Simulation summary

Aluminum substituting for iron (site 2 of 6) in MnFe₉CoPt (P4mm) (1/18 substitution) was studied in r2SCAN meta-GGA, where its a equals 4.099 angstrom, its unit cell dimension c equals 8.826 angstrom, its average nearest-neighbor distance at the 8-coordinate dopant site equals 2.521 angstrom and its per-atom volume change ΔV/V_0 equals 0.972 %.
Within r2SCAN meta-GGA, copper substituting for palladium in CaPdAl₆ (P4/mmm) (1/4 substitution) is found to have a density of electronic states g(E) within roughly 0.4 eV on either side of the Fermi level of 0.258 states/eV per atom.
Within DFT (PBEsol), Co substituting for Fe (next to 4 Fe, 4 Ni and 4 Pd) in Fe5PtPd2Ni2 (P4mm) (20% Co) is found to have an a of 2.610 angstrom, a unit cell dimension c of 17.99 angstrom, an average nearest-neighbor distance at the 12-coordinate dopant site of 2.559 angstrom and a per-atom volume change ΔV/V_0 of -0.624 %.
Within SevenNet-0 (machine-learned potential), a neutral carbon antisite on the nitrogen site (site 2 of 3) in HfNb₅C₃N₃ (P3m1) (48-atom supercell, referenced to the pure elements) is found to have a defect formation enthalpy ΔH_f of 1.08 eV.
Within HSE06 hybrid DFT, Pb substituting for Tl (site 1 of 2) in KNaTl2Br4 (P2/m) (1 in 8) is found to have a calculated largest eigenvalue gap in the neighborhood of the Fermi level of 2.057 eV, a calculated energy of the lowest unoccupied state relative to the highest occupied state of 1.049 eV, a total spin magnetic moment of the cell of 1 μB and a largest local magnetic moment (spin contribution) of 0.278 μB.
A neutral copper antisite on the indium site (site 1 of 2) in Au₁₂CuIn₃ (P4/mmm) (32-site supercell) was studied in r2SCAN meta-GGA, where its mean outward relaxation of the nearest neighbours around the defect equals -0.058 angstrom and its largest displacement of a host atom equals 0.091 angstrom.
Tellurium substituting for selenium in 1T-stannic selenide (P-3m1) (1/18 substitution) was studied in PET-OMat-S+D3(BJ) (machine-learned potential), where its ΔE_sub equals 0.47 eV.
Within DFT (PBEsol), Ti4Ag5Au (Amm2) is found to have an E_form of -0.03 eV per atom.
RuCoNi (Pmm2) was studied in optPBE-vdW, where its total magnetic moment per atom equals 0.57 μB/atom.
A neutral cobalt antisite on the germanium site in dicobalt germanide (P4/nmm) (24-site supercell) was studied in HSE06 hybrid DFT, where its density of electronic states g(E) within roughly 0.4 eV on either side of the Fermi level equals 0.294 states/eV per atom, its spin polarisation in the vicinity of the Fermi level equals 5.02 %, its total spin magnetic moment of the cell equals 26.87 μB and its largest local magnetic moment (spin contribution) equals 2.181 μB.
V₃Mo₃Si₂ (R32) was studied in TASK, where its density of electronic states g(E) within roughly 0.4 eV on either side of the Fermi level equals 0.434 states/eV per atom.
Within PET-MAD-S 1.6 (machine-learned potential), a neutral titanium antisite on the zinc site in Ti₃ZnN (Pm-3m) (35-atom supercell, referenced to the pure elements) is found to have a defect formation enthalpy ΔH_f of 0.25 eV.
Cadmium substituting for aluminum (4-fold site) in MgInAlO₄ (Cm) (1/4 substitution) was studied in DFT-LDA, where its total spin magnetic moment of the cell equals 0.927 μB and its largest local magnetic moment (spin contribution) equals 0.131 μB.
Within HISS, Pb substituting for Pd (next to 10 Pd and 4 Te) in Pd13Te3 (Fd-3m) (1 in 26) is found to have a density of electronic states g(E) within roughly 0.4 eV on either side of the Fermi level of 0.399 states/eV per atom.
A (10-10)-oriented slab of AuBi (approx. thickness 12 Å, Sn instead of the outermost Bi) was studied in DFT (PBEsol), where its density of electronic states g(E) within roughly 0.2 eV on either side of the Fermi level equals 0.378 states/eV per atom.
Lead substituting for gold in CuAuO₂ (I4₁22) (1/8 substitution) was studied in HISS (remark: doubtful: the cell isn't fully relaxed), where its density of electronic states g(E) within roughly 0.4 eV on either side of the Fermi level equals 0.226 states/eV per atom.
Within r2SCAN meta-GGA, a (110)-oriented CuAsO₄ surface (I4₁md) (d_slab = 4.5 Å) is found to have an ionization potential (IP) of 8.40 eV.
Within vdW-DF2, bismuth substituting for zirconium in MgZr₃N (Pm-3m) (1/24 substitution) (remark: doubtful: it includes the strain energy of another functional's geometry) is found to have a ΔE_sub of 3.27 eV.
Within PBEsol+DMFT, a neutral zirconium-site vacancy (site 2 of 3) in HfZr₃VN₅ (I4mm) (50-site supercell) (remark: not the ground state) is found to have a maximum long-time d-shell magnetic moment in the paramagnetic phase of 2.418 μB and a maximum instantaneous local moment of a d shell of 2.697 μB.
Within HSE06 hybrid DFT, a (11-20)-oriented SrMnF₆ surface (R-3m) (d_slab = 10.7 Å) is found to have an electron affinity of 5.72 eV.
a (010)-oriented Rh₅Cu surface (C2/m) (d_slab = 5.6 Å) was studied in HSE06 hybrid DFT (remark: doubtful: it includes the strain energy of another functional's geometry), where its γ_surf equals 2.35 J m⁻².
a (10-11)-oriented sodium manganese trichloride surface (R-3) (d_slab = 5.4 Å) was studied in DFT (PBEsol), where its calculated band gap equals 1.73 eV.
Within r2SCAN meta-GGA, CuAg₅As₂S₈ (C2) is found to have an E_form of -0.17 eV per atom.
Within r2SCAN meta-GGA, a (100)-oriented Cs₂VF₄ surface (I4/mmm) (d_slab = 10.6 Å) (remark: not the ground state) is found to have a γ_surf of 0.43 J m⁻².
Within r2SCAN meta-GGA, cesium substituting for rubidium in Rb₂PtH₆ (Fm-3m) (1/16 substitution) is found to have an a of 8.532 angstrom, an average nearest-neighbor distance at the 12-coordinate dopant site of 3.121 angstrom and a per-atom volume change ΔV/V_0 of 1.258 %.
a (100)-oriented TaCoNi₂ surface (I-4m2) (d_slab = 5.4 Å) was studied in SevenNet-l3i5 (machine-learned potential), where its γ_surf equals 2.16 J m⁻².
A neutral zirconium antisite on the zinc site in Zr₄ZnO₂ (P2₁/m) (28-site supercell) was studied in r2SCAN+SOC, where its density of electronic states g(E) within roughly 0.4 eV on either side of the Fermi level equals 0.486 states/eV per atom.
CaInClBr₂ (Cmcm) was studied in DFT (PBEsol), where its hole effective mass (harmonic mean over directions) equals 1.174 m_e, its Hill-averaged shear modulus G_H equals 10.21 GPa, its aggregate Young's modulus Y (VRH) equals 26.67 GPa, its VRH Poisson's ratio equals 0.306 and its polycrystalline longitudinal sound velocity equals 3.060 km s⁻¹.
Within r2SCAN meta-GGA, ordered YSc₂Al₀.₅In₁.₅N₅ (C2) is found to have an atomic volume of 12.2 Å^3/atom.
Within r2SCAN meta-GGA, a neutral boron-site vacancy in Co₉B₂Ge₄ (I-42m) (30-atom supercell, referenced to the pure elements) is found to have a defect formation enthalpy ΔH_f of 1.98 eV.
Within HSE06 hybrid DFT, Cu₂Pd₃O₈ (Imm2) is found to have an atomic volume of 11.3 Å^3/atom.
a (100)-oriented ZrPd₃ surface (I4/mmm) (d_slab = 7.9 Å) was studied in EAM (force field), where its γ_surf equals 1.68 J m⁻².